compound & space group & functional & result \\
\hline
KAgUTe3 & Cmcm & r²SCAN+rVV10 & main component V_zz of the EFG tensor at K 0.091 ×10²¹ V/m²; asymmetry parameter of the electric field gradient at K 0.96; absolute value of eQV_zz/h at the potassium nucleus 0.133 MHz; highest nuclear quadrupole resonance frequency of potassium 0.076 MHz; main component V_zz of the EFG tensor at Ag -1.68 ×10²¹ V/m²; asymmetry parameter of the electric field gradient at Ag 0.20 \\
C13H13ClO5 & C2 & DFT-HSE06 & theoretical smallest direct gap 3.99 eV; theoretical SOC-corrected band gap 3.99 eV \\
Cd3GeBr8 & R-3m & DFT-HSE06 & theoretical energy gap 3.15 eV \\
VAlGe & P4/nmm & DFT-r2SCAN & D(E_F) 0.52 per eV per atom \\
Ag2VCl6 & P2_1/c & r²SCAN+U+rVV10 & Curie temperature T_C 24 K; mean-field ordering temperature 30 K; asymptotic Curie temperature 30 K; bandwidth of spin-wave excitations 21 meV; spin-wave stiffness coefficient 107 meV Å²; exchange stiffness constant A_ex 0.22 pJ/m \\
NaLu(SO4)2 & P21/m & DFT-r2SCAN & energy offset between the first and second valence bands 0.00 eV \\
La2Ni4Sb3P & P-4m2 & DFT-r2SCAN & mean imaginary part of the interband dielectric function from 800 to 2500 nm 31 \\
La3Ag3Sb4 & I-43d & r²SCAN+rVV10 & Ag–Sb nearest-neighbor distance 2.84 Å; La–Ag nearest-neighbor distance 3.12 Å \\
CaZnSiO4·H2O & Cc & r²SCAN with spin–orbit coupling & energy separation of the spin-split valence bands 0.00 meV; conduction-band spin splitting Δ_c 0.00 meV \\
Hf2AgGa3 & Cm & DFT-r2SCAN & 400–700 nm absorption cross section per volume of a sphere in water in the small-particle limit 12 μm²/μm³; 700–1350 nm absorption cross section per volume of a sphere in water in the small-particle limit 5.4 μm²/μm³ \\
CuPdF4 & Pc & DFT-r2SCAN & C46 4.0 GPa \\
Mg6RhAg2 & P-3m1 & DFT-r2SCAN & formation energy from the elements -0.19 eV atom⁻¹ \\
Sr5Ge4 & C2/m & DFT-r2SCAN & distance between nearest germanium atoms 2.63 Å; Sr–Ge nearest-neighbor distance 3.22 Å \\
SrIr2Zn5 & Immm & DFT-r2SCAN & unscreened Drude plasma energy 4.55 eV; lowest unscreened intraband plasma energy over electric-field directions 4.07 eV; first (lowest) plasmon energy 11.34 eV; plasmonic quality factor −ε_1/ε_2 at 633 nm 0.30; solar energy absorption of an opaque layer 39 %; daylight transmittance of a 10 nm film 26 % \\
C9H13N3O3 & P-1 & r²SCAN+rVV10 & mean Bader basin volume V_Bader of C 7.8 Å³; mean Bader basin volume V_Bader of H 6.0 Å³; mean Bader basin volume V_Bader of O 15.9 Å³; mean Bader basin volume V_Bader of N 12.0 Å³ \\
Mn3Co & Cmcm & DFT-r2SCAN & electron occupation of the 3d subshell per manganese atom 5.6; occupied Mn 3d band centre relative to E_F -3.16 eV; electron occupation of the 3d subshell per cobalt atom 7.9; occupied Co 3d band centre relative to E_F -2.16 eV \\
Cs2CdMnCl6 & Fm-3m & r²SCAN+U+rVV10 & electron occupation of the 5p subshell per cesium atom 6.0; occupied Cs 5p band center relative to the valence band maximum -6.64 eV; electron occupation of the 4d subshell per cadmium atom 10; occupied Cd 4d band center relative to the valence band maximum -7.55 eV; electron occupation of the 3d subshell per manganese atom 5.2; occupied Mn 3d band center relative to the valence band maximum -3.02 eV \\
BiAuSe & P3m1 & r²SCAN+rVV10 & volumetric mass density 11.1 g cm⁻³ \\
VCr3Al & Cm & DFT-r2SCAN & main component V_zz of the EFG tensor at V 2.69 ×10²¹ V/m²; asymmetry parameter of the electric field gradient at V 0.31; absolute value of eQV_zz/h at the vanadium nucleus 3.38 MHz; highest nuclear quadrupole resonance frequency of vanadium 0.717 MHz; main component V_zz of the EFG tensor at Al 0.97 ×10²¹ V/m²; asymmetry parameter of the electric field gradient at Al 0.51 \\
Zr5CoRu4 & P4/mmm & DFT-r2SCAN & volume per atom 17.2 Å^3/atom \\
HfCoCuIn & F-43m & DFT-r2SCAN & fractional change in magnetic moment per fractional change in volume 1.09; incompressibility K 137 GPa \\
PdF4 & Fdd2 & DFT-r2SCAN & C11 74.4 GPa; C12 51.3 GPa; C13 22.4 GPa; C22 96.0 GPa; C23 32.5 GPa; C33 35.9 GPa \\
CaAlNpO6 & P-31c & DFT-r2SCAN & volume per atom 13.0 Å^3/atom \\
In2GaAs3 & I-4m2 & r²SCAN+rVV10 & m*_DOS (electrons) 0.024 m₀; effective density of states for electrons at T = 300 K 9.3e+16 cm^-3; energy distance from the lowest conduction band to the next 1.55 eV; hole effective mass 0.35 m₀; valence-band density-of-states effective mass 0.81 m₀; N_V (300 K) 1.8e+19 cm^-3 \\